Crystal & Space group & Case & Theory & Remark & Result & measured \\
\hline
tetragonal ZrAl₂Ge & No. 139 & - & PBEsol & - & magnetic moment 0.0 μB/atom & - \\
monoclinic Bi₃AsS₆ & No. 11 & - & HSE06 & - & calculated band gap 1.1 eV & - \\
orthorhombic BiMg₂O₂(AsO₄) & No. 63 & (130) facet & r²SCAN+rVV10 & - & ionization potential 5.7 eV & - \\
Y2SiO5 & C2/c & - & HSE06 & - & volume 14 Å³/atom & - \\
trigonal Th₄Os₂I₃ & No. 164 & (0001) facet & r²SCAN+rVV10 & - & work function 4.5 eV & - \\
tetragonal KOs₂O₆ & No. 98 & - & r²SCAN+rVV10 & - & shear modulus 80 GPa; Young's modulus 199 GPa & - \\
monoclinic Ta₄Nb₄Ru & No. 12 & (111) facet & r2SCAN & - & work function 3.8 eV & - \\
cubic Nb₆IrGa & No. 200 & - & r2SCAN & −2.68 eV and −2.49 eV on other faces & adsorption energy of F by r2SCAN -2.421 eV & - \\
monoclinic GePN₃ & No. 4 & - & r2SCAN & - & density 4.05 g/cm³; energy above competing phases 24 meV/atom; cohesive energy 4.60 eV/atom & - \\
orthorhombic Co₂RuPb₃ & No. 51 & - & r2SCAN & - & volume 20 Å³/atom & - \\
monoclinic holmium phosphate & No. 14 & - & the study of doping limits (r²SCAN, against HSE06's band edges) & - & p-type doping limit above the valence-band top 1.35 eV; n-type doping limit below the conduction-band bottom 2.22 eV & - \\
monoclinic NaNbO₂F₂ & No. 14 & - & r²SCAN+rVV10, without spin-orbit coupling, over all directions & - & electron effective mass 3.15 m_e & - \\
cubic Hf₃₂F & No. 221 & no spin & r2SCAN & - & volume 22 Å³/atom & - \\
tetragonal AgIn₄GaSe₈ & No. 111 & (001) facet & r²SCAN+rVV10 & - & surface energy 0.3 J/m2 & - \\
tetragonal K₂ZnSnTe₄ & No. 121 & - & r2SCAN & - & bulk modulus 20 GPa & - \\
Mg4(CN2)N2 & Pnma & - & r2SCAN & - & magnetic moment 0.0 μB/atom & - \\
monoclinic V₃₂C₁₅O & No. 5 & no spin & r2SCAN & - & density 5.88 g/cm³; cohesive energy 6.18 eV/atom; states at Fermi level 0.359 per eV per atom & - \\
Zr8N5 & C2/m & (021) surface & r2SCAN & - & surface energy 2.4 J/m2 & - \\
tetragonal LaIrGeO & No. 129 & - & r2SCAN & - & share of the equilibrium shape on {001} 2.1 % & - \\
tetragonal Pr₂ZnAl & No. 123 & - & r2SCAN & - & volume 26 Å³/atom & - \\
orthorhombic Ca₃CdO₄ & No. 65 & - & HSE06+D3 & - & calculated band gap 4.4 eV & - \\
monoclinic Ba₄Mg & No. 12 & - & r2SCAN & - & density 3.28 g/cm³; cohesive energy 2.00 eV/atom; states at Fermi level 0.69 per eV per atom & - \\
monoclinic Cu₂HgSiTeS₃ & No. 8 & Cd interstitial (Cdᵢ) & r²SCAN, against HSE06's band edges & - & defect's donor level, below the conduction-band bottom 0.12 eV; defect's deepest level, from the nearer band edge 0.54 eV & - \\
rhombohedral In₃Se₄ & No. 166 & (0001) facet & r2SCAN & - & adsorption energy of whole H2O in r2SCAN -0.12 eV & - \\
rhombohedral LaAg₃S₃ & No. 148 & - & r2SCAN & - & formation energy -1.0 eV/atom & - \\
orthorhombic LaRh₂Sn₄ & No. 62 & - & r2SCAN & - & volume 22 Å³/atom & - \\
monoclinic Hf₃TiN & No. 12 & - & r2SCAN & - & shear modulus 87 GPa; Young's modulus 217 GPa & - \\
chalcopyrite silver aluminum selenide & - & - & AFQMC on the volume (against r²SCAN) & - & correction by AFQMC to the volume -1.1 % & - \\
2H β-gallium selenide & - & - & r2SCAN & - & electronic permittivity by r2SCAN 6.79 & electronic permittivity 5.76 (hexagonal, along c) \\
tetragonal Ti₈Si & No. 139 & - & r2SCAN & 43% if the elements aren't told apart & share of the equilibrium shape on its main form of face 30 % & - \\
tetragonal YPt₃P & No. 99 & - & r2SCAN & - & formation energy -1.1 eV/atom & - \\
CaCoO2 & Cmcm & - & r2SCAN & the magnetic order is undecided & largest atomic moment 0.74 μB; magnetisation 0.00 T; lead of parallel spins over the best other order -1 meV per magnetic atom & - \\